First-principles data

BaY2O4 (Cmcm, orthorhombic), La-for-Ba substitution, 1 in 4; HSE06; ΔE_sub: -0.05 eV